Computed values

When rhombohedral Mg3 Rh4 Ti1 (space group R-3m, rhombohedral) is calculated with r²SCAN, the density of states within about 0.2 eV of the Fermi energy is 0.392 states/eV per atom.
When Sc3RuGa2Al3 (space group P-62m) is calculated with LDA, the calculated band gap is 0.00 eV.
When H on the O site (HO) (3-fold site) in M-type lutetium orthotantalate (12.5% H) is calculated with r²SCAN, the total magnetization of the cell is 1 μ_B and the maximum atom-resolved spin moment is 0.619 μ_B.
We ran HSE06 on the (100) surface of Nb8Mn (space group I4/mmm) (4.8 Å film) and found that its density of states within about 0.2 eV of the Fermi energy is 0.858 states/eV per atom.
We ran SevenNet-l3i5+D3(BJ) (machine-learned potential) on CsMo3Te3 (space group P63/m) and found that its enthalpy of formation is -0.48 eV per atom.
When the (001) surface plane of monoclinic F1 O3 Se1 Y1 (space group P2$_{1}$/c, monoclinic) (10.6 Å film) is calculated with rSCAN (remark: doubtful: it includes the strain energy of another functional's geometry), the specific surface energy is 0.61 J/m².
When LaCuGa3 (space group Fmm2) is calculated with HSE06, the density of states within about 0.4 eV of the Fermi energy is 0.263 states/eV per atom.
When trigonal ordered Cd$_{0.5}$Zn$_{0.5}$Te (space group P3m1, trigonal) is calculated with GGA-PBEsol, the calculated largest spacing between adjacent energy levels near the Fermi level is 0.719 eV and the calculated E$_{gap}$ (HOMO-LUMO) is 0.719 eV.
When Ni on the Al site (NiAl) in tetragonal Al2 Sc1 Si1 (space group P4/mmm, tetragonal) (1 in 16) is calculated with GGA-PBEsol, the density of states within about 0.4 eV of the Fermi energy is 0.430 states/eV per atom.
We ran PET-MAD-S 1.6 (machine-learned potential) on the (110) surface plane of orthorhombic Ag2 Bi1 Sb1 Se4 (space group Imma, orthorhombic) (5.7 Å film) and found that its specific surface energy is 0.17 J/m².
When K on the Ag site (KAg) (8-fold site) in triclinic Ag2 As1 Cu1 O4 (space group P1, triclinic) (1 in 10) is calculated with GGA-PBEsol, the calculated largest spacing between adjacent energy levels near the Fermi level is 0.352 eV and the calculated E$_{gap}$ (HOMO-LUMO) is 0.352 eV.
When Ca on the Mg site (CaMg) in rhombohedral ordered Mg$_{0.5}$Hg$_{0.5}$O (space group R-3m, rhombohedral) (1 in 13) is calculated with r2SCAN+rVV10, the substitutional energy is -0.55 eV.
When rhombohedral Cd6 O5 S1 (space group R3, rhombohedral) is calculated with MACE-MPA-0 (machine-learned potential), the atomic volume is 18.2 Å³/atom.
We ran r2SCAN+rVV10 on tetragonal Co3 Cu4 (space group I4mm, tetragonal) (remark: doubtful: it includes the strain energy of another functional's geometry) and found that its enthalpy of formation is 0.09 eV per atom.
When Pb on the Ga site (PbGa) (site 1 of 2) in monoclinic ordered In$_{0.75}$Ga$_{0.25}$As (space group Cm, monoclinic) (1 in 6) is calculated with SOGGA11 (remark: doubtful: it includes the strain energy of another functional's geometry), the substitutional energy is 0.88 eV.
We ran r²SCAN on a neutral Fe monovacancy (VFe) (9-fold site) in rhombohedral Ce2 Co5 Fe12 (space group R-3m, rhombohedral) (38-atom cell) (remark: doubtful) and found that its density of states within about 0.4 eV of the Fermi energy is 0.995 states/eV per atom, its spin polarization P close to the Fermi level is -68.09 %, its total magnetization of the cell is 72.78 μ_B and its maximum atom-resolved spin moment is 2.867 μ_B.
We ran r²SCAN on orthorhombic ordered Rb$_{0.5}$K$_{0.5}$Au (space group Amm2, orthorhombic) and found that its atomic volume is 34.3 Å³/atom.
We ran r²SCAN on a neutral W vacancy in WMo3N2 (space group P-4m2) (24-atom cell, from the pure elements) and found that its E$_{f}$ is 0.74 eV.
When monoclinic Al3 Ga1 N3 P1 (space group Pm, monoclinic) is calculated with r²SCAN, the atomic volume is 12.7 Å³/atom.
We ran GGA-PBEsol on hexagonal Au6 Ba2 Sr1 (space group P6/mmm, hexagonal) and found that its atomic volume is 26.4 Å³/atom.
When Se on the I site (SeI) in a sheet of Ca1 I1 Te1 Tl1 (1 in 9) is calculated with r²SCAN, the a is 4.535 Å, the geometric thickness (center to center of the outermost atoms) is 5.485 Å, the avg. dopant–NN distance (3 neighbors) is 2.860 Å and the areal strain based on area per atom is 0.279 %.
We ran r2SCAN+rVV10 on a neutral Bi monovacancy (v$_\text{Bi}$) in triclinic Bi1 O5 Pb1 V1 (space group P-1, triclinic) (32-atom cell, from the pure elements) and found that its E$_{f}$ is 6.08 eV.
We ran r²SCAN on Al on the Si site (AlSi) in tetragonal Hf2 Sc1 Si2 (space group P4/mbm, tetragonal) (1 in 12) and found that its density of states within about 0.4 eV of the Fermi energy is 0.772 states/eV per atom.
We ran PET-MAD-S 1.6 (machine-learned potential) on rhombohedral F6 Fr1 Nb1 (space group R-3, rhombohedral) (remark: without LO-TO splitting) and found that its highest Γ-point phonon frequency is 630 cm^-1.
When orthorhombic S2 Se1 Y2 (space group Immm, orthorhombic) is calculated with GLLB-SC, the electron band mass is 0.48 m_0.
When the (001) surface of CaIn3Bi2 (space group C2/c) (8.9 Å film) is calculated with HSE06 (remark: doubtful: the cells may differ in a second way, such as a distortion that only some of them made, so their differences needn't come from the stated change), the density of states within about 0.2 eV of the Fermi energy is 0.249 states/eV per atom.
When tetragonal ordered Sr$_{4}$As$_{0.5}$P$_{2.5}$ (space group I-4, tetragonal) is calculated with r²SCAN, the a is 9.304 Å and the unit-cell parameter c is 9.278 Å.
We ran PBEsol+DMFT on the (11-20) surface plane of trigonal F6 K1 Li1 Rh1 (space group P312, trigonal) (10.5 Å film) and found that its largest long-lived d-shell local moment in the paramagnetic state is 0.896 μ_B and its max. instantaneous d moment is 1.343 μ_B.
We ran GGA-PBEsol on Ta2WMn (space group Pmma) and found that its lowest zone-center optical phonon frequency (negative if imaginary) is 88.09 cm^-1.
When the (110) surface of CsNa2Bi (space group Fm-3m) (11.5 Å film) is calculated with LDA, the ionization potential (IP) is 2.72 eV.
We ran HSE06 on the (100) surface plane of tetragonal Rh3 Ru1 (space group I4/mmm, tetragonal) (9.4 Å film) and found that its calculated band gap is 0.00 eV.
When hexagonal Al1 Ge1 N2 Ti4 (space group P-6m2, hexagonal) is calculated with HSE06, the calculated band gap is 0.00 eV.